DFT results

Calculations on the gas-phase reaction MgCp2(PMe3) → MgCp2 + PMe3 with PBE0-D3(BJ) yield a Mg-P bond distance to the departing ligand in the reactant complex of 2.651 Å, a total Mayer-Wiberg bond order to the leaving ligand of 0.25, a relaxed force constant of the dissociating bond of 45 N/m, a Q_Bader(L), L = leaving ligand, reactant geometry of 0.01 e and a D_e to unrelaxed fragments of 92 kJ/mol.

Calculations on the gas-phase reaction Mg(acac)2(PMe3) → Mg(acac)2 + PMe3 (acac: acetylacetonato) with PBE0-D3(BJ) yield a Mg-P bond distance to the departing ligand in the reactant complex of 2.681 Å, a total Mayer-Wiberg bond order to the leaving ligand of 0.16, a relaxed force constant of the dissociating bond of 41 N/m, a Q_Bader(L), L = leaving ligand, reactant geometry of 0.05 e and a D_e to unrelaxed fragments of 85 kJ/mol.